Calculations on RbCu3S2 (space group C2/m) with HSEsol yield a theoretical band gap of 1.52 eV.
With DFT-HSE06, we obtain for monoclinic RaSr(O2)2 (space group C2/m, no. 12) a theoretical band gap of 4.52 eV.
With DFT-r2SCAN, we obtain for orthorhombic silver sulfide (Ag2S) (space group P212121, no. 19) a theoretical band gap of 0.00 eV. Experimentally, Ag2S (P21/c) has a band gap of 1.1 eV (approximate value).
Calculations on cubic RuTeSe (space group P213, no. 198) with r²SCAN+rVV10 yield a theoretical band gap of 0.52 eV.
Calculations on cubic antiperovskite Sr3SnO with DFT-r2SCAN (remark: without spin-orbit coupling) yield a theoretical band gap of 0.05 eV.
With r²SCANh, we obtain for monoclinic Sr2MgTeO6 (space group C2/m, no. 12) a theoretical band gap of 4.59 eV.
With DFT-HSE06, we obtain for cubic In4GeS4 (space group Pa-3, no. 205) a theoretical band gap of 2.01 eV.
With DFT-PBEsol, we obtain for A15 Cr3Ru a theoretical band gap of 0.00 eV. In the lab, Cr3Ru (Pm-3n) shows a band gap of 0 eV (Cr3Si type, a metal, no gap).
With DD-r²SCANH with spin-orbit coupling, we obtain for Mg3In2Se6 (space group R3) a theoretical band gap of 2.51 eV.
With DFT-HSE06, we obtain for BaLa2Sc2O7 (space group I4/mmm) a theoretical band gap of 4.91 eV.
Calculations on rhombohedral ordered Hg0.2Cd0.8S (space group R3m, no. 160) with DFT-HSE06 yield a theoretical band gap of 1.50 eV.
With DFT-HSE06, we obtain for Cd5In2Te8 (space group I-4m2) a theoretical band gap of 1.50 eV.